Compound & System & Theory & Shortest bond from adsorbate B to surface Rh [Å] \\
\hline
BH3 adsorbed on bare Rh(111) & coverage 1.01 per nm², intact & vdW-DF2 & 2.19 \\